Simulation summary

| Formula | Space group | Functional | Remark | Magnetic moment [μB/atom] |
|---|---|---|---|---|
| InTi7Si8O28 | C2 | r2SCAN+U | the magnetic order is undecided | 0.0 |